Compound & Case & Theory & Remark & Result \\
\hline
amorphous hydrogenated silicon carbonitride (a-SiCN:H) containing 21 at.% hydrogen (Si$_{46}$N$_{32}$C$_{26}$H$_{28}$ model) & one Kr atom, at the limiting constriction of one cell, ringed by 11 Si, 5 C and 6 N atoms, centre 1.73 Å from the nearest atom of the unperturbed matrix, nearest contact Kr–H at 2.34 Å & PBE0-D3(BJ) on r²SCAN+rVV10 geometries & not checked against measurements; the glass is a bond-switching model; counted from a lower form of the glass & E$_{TS}$ − E$_{min}$ for diffusion (TS: highest point of the easiest path through the glass, min: lowest-energy site) 1.32 eV \\
organosilicate glass (SiCOH) with two methyl groups to three Si (modelled as Si27C18O45H54) & one NO molecule, at one cell's bottleneck, centred 1.74 Å from the nearest atom of the undisturbed glass, closest contact O to H 2.51 Å & rev-vdW-DF2 on r²SCAN+rVV10 geometries & not checked against measurements; the glass is a bond-switching model; the search can miss sites where the gas takes an electron or reacts; what the saddle joins is unconfirmed; a structure isn't fully relaxed; the top is approximate, as no saddle converged & E$_{TS}$ − E$_{min}$ for diffusion (TS: highest point of the easiest path through the glass, min: lowest-energy site) 0.20 eV \\
non-crystalline Al$_{2}$SiO$_{5}$ & one N2 molecule, at the migration bottleneck of one glass model, inside a ring with 3 Al, 3 Si and 6 O members, centred 1.95 Å from the nearest atom before gas insertion, tightest contact 2.25 Å from guest N to host O & rev-vdW-DF2 on r²SCAN+rVV10 geometries & not checked against measurements; a learned potential made the glass; bonds of the glass change; counted from a lower form of the glass; the top is approximate, as no saddle converged & E$_{TS}$ − E$_{min}$ for diffusion (TS: highest point of the easiest path through the glass, min: lowest-energy site) 2.62 eV \\
sp²-bonded a-BN & one NH3 molecule, at the bottleneck of one simulation cell, within a ring of 9 B and 9 N, centered 2.48 Å from the nearest atom of the unperturbed glass, shortest contact H···N 1.96 Å & rev-vdW-DF2 on r²SCAN+rVV10 geometries & not checked against measurements; the glass is a bond-switching model; for the intact gas, which may also react with the glass; the barrier is only a lower bound for its path; one of the path's saddles is unconfirmed, so the barrier may be too low; a lower path may be missing; counted from a lower form of the glass & E$_{TS}$ − E$_{min}$ for diffusion (TS: highest point of the easiest path through the glass, min: lowest-energy site) 3.71 eV \\
organosilicate glass (SiCOH) with one methyl group to three Si (modelled as Si30C10O55H30) & one CO molecule, at one cell's bottleneck, centred 1.69 Å from the nearest atom of the undisturbed glass, closest contact O to H 2.41 Å & r²SCAN on r²SCAN+rVV10 geometries & not checked against measurements; the glass is a bond-switching model; a lower site may be missing & E$_{TS}$ − E$_{min}$ for diffusion (TS: highest point of the easiest path through the glass, min: lowest-energy site) 0.72 eV \\
amorphous SiBCN containing 8 atomic percent hydrogen (modeled as Si$_{28}$B$_{24}$N$_{54}$C$_{8}$H$_{10}$) & one Kr atom & PBE0-D3(BJ) on r²SCAN+rVV10 geometries & not checked against measurements; the glass is a bond-switching model; in some cells counted from a lower form of the glass & energy barrier for diffusion along the easiest path through the glass (highest point minus lowest-energy site, median of 5 supercells) 2.32 eV \\
amorphous Al2O3 & one Ar atom & r²SCAN+rVV10 & not checked against measurements; a learned potential made the glass; in some cells the gas only turns or shifts at the saddle, or a lower path may be missing, or counted from a lower form of the glass & energy barrier for diffusion along the easiest path through the glass (highest point minus lowest-energy site, median of 5 supercells) 3.79 eV; median ZPE-corrected diffusion barrier over 5 cells, from the most stable site to the highest point of the easiest path through the amorphous network 3.79 eV \\
non-crystalline HfAl$_{2}$O$_{5}$ & one H2O molecule & r²SCAN on r²SCAN+rVV10 geometries & not checked against measurements; a learned potential made the glass; for the intact gas, which may also react with the glass; may be too low, as a cell with no path isn't counted; in some cells counted from a lower form of the glass, or the gas reacts beyond the saddle & energy barrier for diffusion along the easiest path through the glass (highest point minus lowest-energy site, median of 2 supercells) 2.53 eV \\
non-crystalline Si$_{2}$N$_{2}$O & one Ar atom, at the migration bottleneck of one glass model, inside a ring with 6 Si, 5 N and 1 O members, centred 1.56 Å from the nearest atom before gas insertion, tightest contact 2.23 Å from guest Ar to host O & rev-vdW-DF2 on r²SCAN+rVV10 geometries & not checked against measurements; a learned potential made the glass; counted from a lower form of the glass & E$_{TS}$ − E$_{min}$ for diffusion (TS: highest point of the easiest path through the glass, min: lowest-energy site) 5.64 eV \\
non-crystalline Ga$_{2}$O$_{3}$ & one H2O molecule & rev-vdW-DF2 on r²SCAN+rVV10 geometries & not checked against measurements; a learned potential made the glass; for the intact gas, which may also react with the glass; may be too low, as a cell with no path isn't counted; in some cells the gas reacts beyond the saddle, or one of the path's saddles is unconfirmed, so the barrier may be too low, or a lower site may be missing & barrier to diffusion (highest point of the easiest path through the glass, relative to the lowest site, median from one cell) 2.50 eV \\
non-crystalline TiSi$_{2}$O$_{6}$ & one H2 molecule, at the migration bottleneck of one glass model, inside a ring with 2 Ti, 4 Si and 6 O members, centred 1.94 Å from the nearest atom before gas insertion, tightest contact 2.26 Å from guest H to host O & r²SCAN+rVV10 & not checked against measurements; a learned potential made the glass; counted from a lower form of the glass & E$_{TS}$ − E$_{min}$ for diffusion (TS: highest point of the easiest path through the glass, min: lowest-energy site) 0.46 eV \\
hydrogenated amorphous silicon nitride (a-SiN:H, 20 at.% H, Si$_{44}$N$_{62}$H$_{26}$ supercell) & one Xe atom & r²SCAN+rVV10 & not checked against measurements; the glass is a bond-switching model; in some cells counted from a lower form of the glass & energy barrier for diffusion along the easiest path through the glass (highest point minus lowest-energy site, median of 5 supercells) 4.58 eV; median ZPE-corrected diffusion barrier over 5 cells, from the most stable site to the highest point of the easiest path through the amorphous network 4.59 eV \\